[harmonic transition-state theory on r2SCAN+rVV10//rev-vdW-DF2] N2O* → N2* + O* on Rh(111) precovered with 6.0 Cl/nm², 1.01 nm² cell (remark: the same calculation in rev-vdW-DF2 missed its lab check on clean surfaces' barriers; the slab's lower magnetic state isn't used): log10 of the forward rate constant in s⁻¹ at 200 °C = 6.8, log10 of the forward rate constant in s⁻¹ at 300 °C = 7.7, log10 of the forward rate constant in s⁻¹ at 400 °C = 8.4, base-10 logarithm of the per-site reverse rate constant in s⁻¹ at 300 °C and unit coverages = -11.2, log10 of the reactive sticking probability at 300 °C, assuming no blocking by the layer = -2.2